DFT results

r²SCAN+rVV10 gives a β-Ga2O3 film (C2/m phase, (010) orientation, free-standing, 10 cation layers) (indexing cell 12.2 × 3.0 × 5.8 Å, biaxial strain: +2%, adsorbates: none) (remark: not checked against measurements) an average Bader charge per cation in cation layer 1 from each surface, both sides averaged of 1.88 e, an average Bader charge per cation in cation layer 2 from each surface, both sides averaged of 1.91 e, an average Bader charge per cation in cation layer 3 from each surface, both sides averaged of 1.95 e, an average Bader charge per cation in cation layer 4 from each surface, both sides averaged of 1.95 e and an average Bader charge per cation in cation layer 5 from each surface, both sides averaged of 1.95 e.
transition-state theory on optB88-vdW//r²SCAN+rVV10 predicts that MoCl5 adsorbed on non-crystalline Si3N4 with 4.3 surface NH2 and 4.3 surface NH per square nanometer (A = 1.16 nm² per cell) (remark: not checked against measurements; includes a surface proton's move; one patch of a glass that a learned potential made; the slab has a lower form) has an Arrhenius activation energy of molecular desorption at 250 °C of 2.34 eV, a log10 of the rate coefficient for molecular desorption in s⁻¹ at 150 °C of -9.4, a log10 of the rate coefficient for molecular desorption in s⁻¹ at 250 °C of -4.1, a log10 of the rate coefficient for molecular desorption in s⁻¹ at 350 °C of -0.5 and a log10 of the rate coefficient for molecular desorption in s⁻¹ at 450 °C of 2.1.
harmonic transition-state theory on r²SCAN+rVV10//rev-vdW-DF2 predicts that the reaction NH3* + Br* → NH2* + HBr* on N/Ti-terminated TiN(100) (remark: the same calculation in rev-vdW-DF2 missed its lab check on barriers; freeing the products takes more than this barrier; a lower minimum lies just before the saddle; no saddle was found on the path; a reactant or product has no intact minimum) has a log₁₀(k1/s⁻¹), forward step, per site with θ = 1 for each adsorbed reactant, T = 200 °C of -8.4, a log₁₀(k1/s⁻¹), forward step, per site with θ = 1 for each adsorbed reactant, T = 300 °C of -4.5 and a log₁₀(k1/s⁻¹), forward step, per site with θ = 1 for each adsorbed reactant, T = 400 °C of -1.7.
transition-state theory on r²SCAN+rVV10 predicts that the reaction Si-O + H2S → Si-SH + H-O of one molecule with one Si-O bond in Si27C18O45H54 model of organosilicate glass (SiCOH) with a methyl-to-silicon ratio of 2:3 (one bond chosen as representative, 1.62 Å long, coordination 4 O at the attacked Si and 2 Si at the leaving O, angle at that O 139°) (remark: not checked against measurements; the glass is a bond-switching model; may be several orders of magnitude too high; rough, as the saddle's unstable mode wasn't resolved; no tunnelling or back reaction) has a log10(k/s⁻¹) at 25 °C, with the molecule already next to the bond of -25.7 and a log10 per-bond rate (s⁻¹, equilibrated with 1 bar of gas, 25 °C) of -27.0.
ωB97X-D3(BJ) gives the exit-channel complex of the protolysis CoCl2(g) + HI(g) → CoClI(g) + HCl(g) (S = 3/2) a d(H–Cl) for the bond formed by the reaction of 1.29 Å and a bond order (Mayer) of the H–Cl bond formed on going from reactants to products of 0.93.
r2SCAN meta-GGA gives an In atom (bonded to 6 O; 3.07 Å from the defect) at interstitial H (charge +1; as a hydroxyl; nearest metals Ga at 2.4 Å, In at 2.6 Å, In at 2.9 Å, In at 2.9 Å and In at 3.1 Å) in amorphous In-Ga-Zn-O (In:Ga:Zn = 3:2:1) (remark: such values missed their lab check, which had only other elements; a learned potential made the glass; includes a lasting rearrangement of the glass) a C_Q(¹¹⁵In) of 291 MHz and an EFG tensor asymmetry of 0.75.
RPBE on PBEsol geometries gives Cu-site Zn impurity at the edge dislocation (b = 1/2⟨110⟩) in Cu in Fm-3m, #225 (slip vector 1/2⟨110⟩ on (111), line sense along ⟨112⟩, one defect per 8.7 Å of dislocation length) (remark: the same calculation in r2SCAN missed its lab check) a dislocation binding energy Eb (Eb > 0 means attraction) of 0.08 eV.
ωB97M-V//r²SCAN+rVV10 gives H2S adsorbed on GaAs(100)-(2×2), ending in As-S pairs (molecularly adsorbed at 0.78 per nm²) (remark: not checked against measurements) an E_ads (negative for stable adsorption) of -0.42 eV.
HSE06 hybrid DFT gives monoclinic (P21/c) HfO2 with Cr on 12.5% of the cation sites and compensating vacancies on 3.12% of the O sites (stress-free, one quasi-random Hf28Cr4O62 cell) (remark: not checked against measurements) a mean high-frequency relative permittivity of 4.28.
r2SCAN meta-GGA gives an In atom (with a share of the trapped electrons; neighbours O at 2.11, 2.13, 2.14, 2.22 and 2.39 Å; nearest metal In at 2.99 Å; 2.27 Å from the defect) at an O vacancy (charge 0; the missing O was bonded to 3 In and 1 Zn; nearest metals In at 1.9 Å, In at 2.2 Å, Zn at 2.3 Å, In at 2.3 Å and Zn at 3.2 Å) in amorphous In-Ga-Zn-O (In:Ga:Zn = 4:2:3) (remark: not checked against measurements; a learned potential made the glass; it may ionize in a larger cell; with the core hole its sign may differ) an In 1s binding energy shift without final-state effects, relative to the In average in the defect-free film of 0.36 eV and an initial-state ΔBE(In 1s) vs. the same atom without the defect of 0.32 eV.
r²SCAN + Boltzmann transport with a constant relaxation time gives YAg2 in I4/mmm, #139 (r2SCAN-relaxed structure) (remark: this method missed its lab check on Hall coefficients for a constant mean free path) a normal Hall coefficient at 295 K (low field along a, negative for n-type conduction) of -3.60 ×10⁻¹⁰ m³/C, a low-field ordinary Hall coeff. (295 K, B ∥ c, n-type negative) of 1.16 ×10⁻¹⁰ m³/C and a directional mean of the ordinary Hall coefficient for ωcτ ≪ 1 at 295 K (RH < 0 for electrons) of -2.02 ×10⁻¹⁰ m³/C.
transition-state theory on rev-vdW-DF2//r²SCAN+rVV10 gives the reaction O-H* + Hf(MeCp)2Me(OMe) → O-Hf(MeCp)2Me* + MeOH (Hf(MeCp)2Me(OMe) = methoxo(methyl)bis(methylcyclopentadienyl)hafnium) at a full inhibitor layer of trimethoxy(propyl)silane (bound by Si(nPr)(OMe)3 + H* → SiC5H13O2* + CH4O; 2.5 per nm²) on amorphous HfO2 with 6.7 OH per nm² (1.19 nm² cell, gas at 10 Pa) (remark: not checked against measurements; a structure isn't fully relaxed; from a constrained structure, not a true saddle; one patch of a glass that a learned potential made; with estimated vibrations) a base-10 logarithm of the unimolecular rate constant from the adsorbed state in s⁻¹ at 250 °C of -36.3.
r²SCAN+rVV10 on rev-vdW-DF2 geometries gives an ordered monolayer of the thiol C4H10S (R-SH → RS* + ½ H2, R = butyl) on adsorbate-free Au(111) surface (areal density 3.92 nm⁻², 2-molecule supercell) (remark: this kind of calculation missed its lab check; without the metal adatoms that real thiolates bind; such changes were mostly too negative; without the herringbone reconstruction) an overlayer-induced change in work function ΔW of -1.25 eV.
HSE06 on r²SCAN geometries gives an O atom (bonded to 1 Ga and 2 Zn; 2.46 Å from the defect) at interstitial H (charge -1; as H on metal; nearest metals Ga at 1.5 Å, Ga at 2.3 Å, Zn at 2.5 Å, Zn at 3.0 Å and Ga at 3.1 Å) in amorphous In-Ga-Zn-O (In:Ga:Zn = 1:1:4) (remark: such values missed their lab check; a learned potential made the glass; usually not the lowest form at this charge; the sign means little, as η is near 1) an oxygen-17 quadrupolar coupling C_Q of 3.90 MHz.
B2GP-PLYP-D3(BJ)//ωB97X-D3(BJ) gives the production of NH2⁻ plus ZrCl(NH2)2 by dissociative attachment of a free electron to vapor-phase ZrCl(NH2)3 (remark: not checked against measurements) a 0 K thermochemical limit for the reaction of 3.63 eV.
r²SCAN+rVV10 predicts that Hf0.5Zr0.5O2 in the antipolar Pbca structure with a cation-site Ge doping level of 6.25% (0% biaxial strain relative to the polar phase's (001) plane, lowest-energy orientation for this phase, one Hf15Zr15Ge2O64 SQS cell) (remark: not checked against measurements) has a theoretical energy band gap (counting any defect levels) of 3.94 eV.
r²SCAN on r²SCAN+rVV10 geometries predicts that Y_Al at the 180° domain wall parallel to (10-10) in hexagonal wurtzite AlN (inversion boundary IDB* with zigzag structure, defect with q = 0, periodic wall area 93 Å² per defect) (remark: not checked against measurements) has a binding energy between defect and domain wall, Eb > 0 for attraction of 0.052 eV and a magnitude of ΔE between the domains on either side of the wall of 0.000 eV.
r²SCAN-D4//ωB97X-D3(BJ) gives the gas-phase dissociative ionization e⁻ + SiCl2(OSiH3) → SiCl2 + SiH3O⁺ (rearranged) + 2 e⁻ (remark: not checked against measurements) a 0 K thermochemical limit for the reaction of 10.28 eV.
r²SCAN + one-dimensional multiphonon theory with HSE06 coupling gives Bi on Si's site next to a vacancy of Si in diamond cubic Si in Fd-3m (net spin 1 μB at charge 0 and 2 μB at charge -1) (remark: the spin is unsure; may be a broken-symmetry spin state; from an extrapolated curve; other routes probably dominate; such values missed their lab check badly, and real capture can be far faster) a hole capture cross-section σp at 300 K via direct multiphonon emission, defect charge q = -1 before capture of 6.5e-22 cm².
r2SCAN meta-GGA gives an O atom (bonded to 1 In, 1 Ga and 1 Zn; 3.66 Å from the defect) at interstitial H (charge -1; as H on metal; nearest metals In at 1.8 Å, Ga at 2.7 Å, Zn at 2.9 Å, Ga at 2.9 Å and In at 2.9 Å) in amorphous InGaZnO4 (cooled at 3 K/ps) (remark: such values missed their lab check; a learned potential made the glass; usually not the lowest form at this charge; includes a lasting rearrangement of the glass) an oxygen-17 quadrupolar coupling C_Q of 5.73 MHz and an EFG tensor asymmetry of 0.34.
harmonic transition-state theory on rev-vdW-DF2 gives the reaction PF3* → PF2* + F* on Ru/Si-terminated CsCl-type RuSi(110) (remark: this method missed its lab check on barriers) a log10(k1/s⁻¹), forward step, T = 200 °C of 0.7, a log10(k1/s⁻¹), forward step, T = 300 °C of 2.8, a log10(k1/s⁻¹), forward step, T = 400 °C of 4.3, a log10 of the reverse reaction rate per site in s⁻¹ at unit coverages and 300 °C of 2.7 and a log10 of the probability of reaction per surface impingement from the gas at 300 °C of -0.9.
ωB97M-V/SMD//B3LYP-D4 gives the second transition state for cleavage of the Si–Ge bond in the SiGe cluster model Si(GeH3)(OH)2-GeH3 by OH⁻ in water (3 further explicit waters, etchant at 1 mol/L, associative path; at this point: Si-Ge breaks) a Wiberg bond index of the Si–Ge bond to the leaving group of 0.41, an intrinsic atomic orbital (IAO) charge on the Si center of 1.43 e and an IAO partial charge of the leaving germanium atom of -0.23 e.
r²SCAN on r²SCAN+rVV10 geometries gives intact adsorbed HNMe2 on clean (110) surface of RuAl (adsorbate coverage of 1.00 per nm²) a work function of the adsorbate-covered surface of 3.79 eV.
r²SCAN+rVV10//rev-vdW-DF2 gives the reaction Ru(tmm)* → Ru(CH2C(CH)CH2)* + H* on Ru(0001) precovered with 11.8 O per nm² (1.02 nm² cell, tmm: trimethylenemethane) (remark: the same calculation in rev-vdW-DF2 missed its lab check on clean surfaces' barriers; the layer rearranges into a higher form than its reference, and a lower one may exist) a forward barrier Ea,fwd, referenced to the adsorbed reactant of 1.70 eV and a reverse activation barrier from the separately adsorbed products of 0.77 eV.